Compound  System  Method  net Bader charge of Re [e]  Hirshfeld atomic spin moment, Re [Bohr magnetons]  Total magnetization [Bohr magnetons]  Shortest Re–S interatomic distance [Å]  Shortest Re–Nb interatomic distance [Å]
one Re atom on a substrate-free 1H-NbS2 single layer with an isolated S vacancy in the upper atomic plane of S  adsorbed from above  rev-vdW-DF2  0.06  0.00  0.0  2.35  2.45